{"compound": "Os4ZnAl6Si", "space_group": "P21", "method": "r²SCAN", "shear modulus [GPa]": 123, "Young's modulus [GPa]": 309}
{"compound": "Bi2 O7 Ti2", "space_group": "#46", "method": "r²SCAN", "shear modulus [GPa]": 27, "Young's modulus [GPa]": 76}